Computed values

crystal; symmetry; functional; bulk modulus K [GPa]
cesium potassium selenide CsKSe; P4₂/mmc, tetragonal; MACE-MPA-0 (machine-learned potential); 19